DFT results

Q: What does r2SCAN+rVV10 with HSE06 band edges give for the ScAlN2(100) [wurtzite (11-20)]/Ta3N5(001) interface?
A: The Ev(ScAlN2) - Ev(Ta3N5) is 0.517 eV and the Ec(ScAlN2) - Ec(Ta3N5) is 2.49 eV.

Q: What does r2SCAN+rVV10 give for Fm-3m Al(111) on C2/m SrBi2O4(100) (remark: this method failed a lab check: work of separation)?
A: The interfacial work of separation is 0.497 J m-2.

Q: What does r2SCAN+rVV10 give for Fm-3m Ag(111) on P63/mmc Al5C3N(0001)?
A: The shortest interatomic distance across the interface is 2.67 angstrom and the interface dipole potential is 1.16 eV.

Q: What does r2SCAN with HSE06 band edges give for a Li/InGaAs2(001) Schottky junction (remark: this method failed a lab check: a barrier's change between two contacts on one III–V crystal; this method failed a lab check: a barrier's change between two nitrides or other such compounds on Si or Ge)?
A: The n-type barrier height is -0.465 eV and the p-type barrier height is 0.984 eV.

Q: What does r²SCAN give for Na on Ge(001)?
A: The interface energy per unit area is -0.0963 J m-2.

Q: What does r²SCAN give for spinel zinc indate (Fd-3m)?
A: The ρ is 6.71 g/cm^3, the decomposition energy ΔEd (compound minus competing phases) is 33 meV per atom and the energy of cohesion is 4.28 eV per atom.

Task: estimate the r2SCAN+rVV10 with HSE06 band edges result for the CsAuCl3(001)/LiCl(100) interface, fit 2.
Answer: Ev(CsAuCl3) - Ev(LiCl) 2.29 eV and Ec(CsAuCl3) - Ec(LiCl) -4.77 eV

Task: estimate the r2SCAN+rVV10 with HSE06 band edges result for KTaO3(110) covered by Pt(111).
Answer: n-type barrier height 0.306 eV

Task: estimate the r²SCAN result for a Hf3W gate electrode on a-ZrO2 (remark: a learned potential made the glass).
Answer: vacuum work function of the separated metal slab 3.56 eV and unrelaxed work of separation 4.17 J m-2

Task: estimate the r2SCAN+rVV10 with HSE06 band edges result for Fm-3m Au(100) on R-3m NaN3(01-12) (remark: this method failed a lab check: a barrier's change between two metals on one substrate).
Answer: n-type barrier height 3.49 eV and p-type barrier height 1.74 eV

Task: estimate the r2SCAN+rVV10 result for NaCl(100) covered by BeTe(100).
Answer: interfacial work of separation 0.507 J m-2, shortest interatomic distance across the interface 2.12 angstrom and interface dipole potential 3.10 eV

Q: What does r2SCAN+rVV10 with HSE06 band edges give for a vertical WSTe/MoSeS heterostructure of monolayers (remark: unreliable, as it has next to no gap; this method failed a lab check: barrier for holes)?
A: The Ev(MoSeS) - Ev(WSTe) is -1.43 eV.

Task: estimate the r2SCAN+rVV10 result for Ia-3 Sc2O3(100) on Pmc21 AlGaN2(010) [wurtzite (10-10)].
Answer: interfacial work of separation 1.11 J m-2, shortest interatomic distance across the interface 1.80 angstrom and interface dipole potential -0.0995 eV

Task: estimate the r2SCAN+rVV10 result for P213 CoSi(110) on P42/mnm TaO2(100).
Answer: interfacial work of separation 1.19 J m-2, shortest interatomic distance across the interface 1.72 angstrom and work function of CoSi minus that of TaO2 0.522 eV

Task: estimate the r2SCAN+rVV10 with HSE06 band edges result for the Na2Se(111)/SrCl2(111) interface.
Answer: Ev(Na2Se) - Ev(SrCl2) 2.27 eV and Ec(Na2Se) - Ec(SrCl2) -1.43 eV

Task: estimate the r2SCAN+rVV10 result for CdTe(110) covered by Li2Te(110).
Answer: interfacial work of separation 0.741 J m-2, shortest interatomic distance across the interface 2.78 angstrom and interface dipole potential -0.525 eV

Task: estimate the r2SCAN+rVV10 result for R-3m KPrO2(10-14) on F-43m InAs(110).
Answer: interfacial work of separation 0.565 J m-2, shortest interatomic distance across the interface 2.10 angstrom and interface dipole potential -1.70 eV

Q: What does r²SCAN give for HfZr2N (C2221)?
A: The total magnetic moment per atom is 0.00 μB per atom.

Task: estimate the r2SCAN+rVV10 result for PtS(101) covered by rhombohedral GeTe(11-20).
Answer: interfacial work of separation 1.00 J m-2, shortest interatomic distance across the interface 2.37 angstrom and interface dipole potential -0.655 eV

Q: What does r2SCAN+rVV10 give for InAs(110) covered by Ru2Si(010)?
A: The shortest interatomic distance across the interface is 2.38 angstrom and the interface dipole potential is 0.710 eV.

Q: What does HSE06 + spin-orbit coupling give for the In0.3125Al0.6875As–In0.75Al0.25As heterointerface, coherently strained to (110)-oriented In0.3125Al0.6875As?
A: The Ec(In0.75Al0.25As) - Ec(In0.3125Al0.6875As) is -0.563 eV, the Ev(In0.3125Al0.6875As) - Ev(In0.75Al0.25As) is -0.411 eV, the calculated Eg(In0.3125Al0.6875As) is 1.88 eV and the calculated Eg(In0.75Al0.25As) is 0.908 eV.

Q: What does r2SCAN+rVV10 with HSE06 band edges give for a vertical CdBr2/SbI3 heterostructure of monolayers?
A: The Ec(CdBr2) - Ec(SbI3) is 0.501 eV.

Q: What does r2SCAN+rVV10 give for a vertical WTeSe/WS2 heterostructure of monolayers?
A: The interlayer adhesion energy is 17.7 meV/Å², the interlayer separation is 3.47 angstrom and the interface dipole energy is -0.00796 eV.

Q: What does r2SCAN+rVV10 give for C2/m As2Te3(001) on Fm-3m K2SnCl6(110)?
A: The interfacial work of separation is 0.144 J m-2, the shortest interatomic distance across the interface is 3.19 angstrom and the interface dipole potential is 0.00833 eV.

Q: What does r2SCAN+rVV10 give for P4/nmm CaHCl(001) on C2/m Ga2O3(100)?
A: The interfacial work of separation is 0.262 J m-2, the shortest interatomic distance across the interface is 3.09 angstrom and the interface dipole potential is -0.407 eV.

Q: What does r2SCAN+rVV10 with HSE06 band edges give for a vertical PbFI/WSe2 heterostructure of monolayers?
A: The Ec(PbFI) - Ec(WSe2) is -0.666 eV.

Q: What does r2SCAN+rVV10 give for Li2ZrF6(10-10) covered by TiN(100) (remark: this method failed a lab check: work of separation)?
A: The interfacial work of separation is 0.481 J m-2.

Q: What does a dielectric-dependent hybrid + spin-orbit coupling give for the PbSn0.5Ti0.5O3–SrSnO3 heterointerface, coherently strained to (001)-oriented SrSnO3 (remark: this method failed a lab check: barrier for electrons)?
A: The Ec(SrSnO3) - Ec(PbSn0.5Ti0.5O3) is -0.211 eV.

Task: estimate the r2SCAN+rVV10 result for NaYS2(10-14) covered by TbAs(100) (remark: this method failed a lab check: work of separation).
Answer: interfacial work of separation 1.41 J m-2

Task: estimate the r2SCAN+rVV10 with HSE06 band edges result for the Cs2P3(111)/CaO(100) interface, fit 2.
Answer: Ev(Cs2P3) - Ev(CaO) 2.32 eV and Ec(Cs2P3) - Ec(CaO) -1.60 eV

Q: What does r2SCAN+rVV10 give for LaGa2(10-11) covered by NbP(101)?
A: The interfacial work of separation is 2.40 J m-2, the shortest interatomic distance across the interface is 2.56 angstrom and the work function of NbP minus that of LaGa2 is 0.794 eV.

Task: estimate the r2SCAN+rVV10 result for Lu2Si2O7(010) covered by Al(111), fit 3 (remark: this method failed a lab check: work of separation).
Answer: interfacial work of separation 1.09 J m-2